Simulation summary

We ran r²SCAN on HSE06 geometries on the Y_La defect in A-La2O3 (charge -1, spin 1/2, about Cs symmetry, nucleus: La with 7 O at 2.37 to 2.90 Å, 3.73 Å from the atom with the most spin, mean of 2 alike) (remark: hardly checked against measurements for such a metal; the defect's images may have set the spin's place; the orbital term is left out, and may be large; the isotropic part lacks core polarization) and found that its isotropic HFCC for lanthanum-139 is -8.02 MHz and its axial component T of the ¹³⁹La A-tensor (A∥ = a_iso + 2T) is 3.71 MHz.